Simulation summary

the coincidence interface of Rh(111) with Ti(0001) (matched at 16:13 surface cells, rotated by 13.9°, Ti strained by 1.6% and 1.6%) was studied in DFT-r2SCAN (remark: an idealized interface), where its lowest formation energy of an interfacial Rh vacancy (against bulk Rh) equals 1.39 eV.